DFT results

When Ca2PbSiN4 in I-42m is calculated with r2SCAN, the average volume per atom is 15.1 Å³ per atom.